Calculated properties

Formula, Space group, System, Functional, Remark, Energy of substitution [eV]
HfZrGe2O8, C2, "Sb_Ge center (site 2 of 2), 1 in every 4 substituted", GGA-PBEsol, doubtful: it relaxed to a cell whose proportions differ from the given one's by over 8%, 2.65